clean amorphous Al2O3 surface, surface Al atom (bonded to 4 O; 2.4 Å below the adsorbate-free surface's top heavy atom) beside reacted ZnEt2 (split into C2H5Zn (on O) and C2H5 (on Al)), coverage 0.90 per nm² | r²SCAN ΔSCF on r²SCAN+rVV10 geometries (remark: its lab check passed, but had no case like this; one small patch, and a learned potential made the glass; its calibration, in a metal, may not carry over; other products may be lower) | core-level Al 2p3/2 binding energy (from the vacuum level of the adsorbate-free surface, calibrated to one measured line) 80.38 eV
clean Mo(110), C atom (in C6H6N; bonded to H and 2 C, and to Mo of the surface; C-C 1.43 to 1.45 Å, C-surface Mo 2.39 Å) of the adsorbed product of the step aniline → NHPh* + H* (aniline dissociates at a bond to H), coverage 0.89 per nm² | RPBE ΔSCF on r²SCAN+rVV10 geometries (remark: not checked against measurements; the product may have lower forms) | core-level C 1s binding-energy shift (relative to C bonded to H and 2 C in gaseous aniline, C-C 1.39 to 1.40 Å, after adding the adsorbate-free surface's work function) -0.81 eV
a-SiO2 with 1.4 free OH/nm², top Si atom (originally bonded to 4 O) carrying 2 Me2amd (the surface has 2 H on its O atoms; Me2amd = N,N'-dimethylacetamidinate), 1.45 nm² cell | r²SCAN+rVV10 (remark: a state may be metastable; another Si also takes a fifth neighbour, which the equation doesn't show; one patch of a glass that a learned potential made; the site is in a strained three-membered ring; the surface is metastable, as it has a lower form) | outward displacement of the Si atom 1.84 Å | number of the Si atom's remaining bonds to the surface 1
amorphous indium gallium zinc oxide with an atomic ratio of In:Ga:Zn = 2:1:2, O atom (bonded to 2 In and 1 Zn; 3.43 Å from the defect) at an O vacancy with one H 3.5 Å away (charge -1; as H on metal; the missing O was bonded to 2 In and 1 Zn; the metals nearest to the vacant site are In at 1.6 Å, Zn at 1.7 Å, Zn at 1.8 Å, In at 3.6 Å and Zn at 4.0 Å) | LAK on r²SCAN geometries (remark: such values missed their lab check; a learned potential made the glass; metals trap two of the electrons, and in HSE06 such forms are almost never as stable as charge +1; the sign means little, as η is near 1) | quadrupole coupling C_Q of ¹⁷O -4.99 MHz